Formula, Space group, System, Method, Density of states within about 0.4 eV of the Fermi level [states/eV per atom]
Ir2PdZn4, I4/mmm, "neutral missing iridium atom, supercell size: 28 atoms", r2SCAN+D3(BJ)-ATM+SOC, 0.298
Ni3CuAl6, P3m1, "gold dopant on a copper site, on 1 of 4 sublattice sites", r2SCAN, 0.214